Calculated properties

1. ruthenium tetracarbonyl (Ibam, no. 72): r2SCAN+rVV10 electron effective mass 2.30 m_e
2. NaCdP (Pnma, no. 62): r²SCAN electron effective mass 0.08 m_e
3. KCuCl$_4$ (P2$_1$/c, no. 14): r2SCAN+rVV10 electron effective mass 7.00 m_e
4. PtGaS (P21): r²SCAN electron effective mass 0.69 m_e
5. AuCrO2 (R-3m): r2SCAN+U electron effective mass 0.85 m_e
6. C12H13NO3 (P21): r2SCAN+rVV10 electron effective mass 11.00 m_e
7. PbO2 (Pnma): HSE06+SOC electron effective mass 0.13 m_e
8. PbCoOsO$_6$ (P312, no. 149): r2SCAN+U electron effective mass 0.81 m_e
9. InTiSbO$_6$ (P-31c, no. 163): r²SCAN electron effective mass 0.78 m_e
10. RbCoRuCl$_6$ (C2, no. 5): r2SCAN+U+rVV10 electron effective mass 33.00 m_e
11. HgZr$_2$I$_4$ (C2/m, no. 12): r2SCAN+rVV10 electron effective mass 0.89 m_e
12. PbCm$_2$Br$_2$ (P-3m1, no. 164): r2SCAN+rVV10 electron effective mass 0.40 m_e
13. Ba$_3$CaU$_2$S$_9$ (P-3m1, no. 164): r2SCAN+rVV10 electron effective mass 4.10 m_e
14. BaSi$_2$O$_2$N$_2$ (Cmc2$_1$, no. 36): r²SCAN electron effective mass 0.67 m_e
15. Eu$_3$BiV$_4$O$_{16}$ (C222, no. 21): r²SCAN electron effective mass 32.00 m_e
16. HgCd$_4$Te$_5$ (R3m, no. 160): r2SCAN+rVV10 electron effective mass 0.07 m_e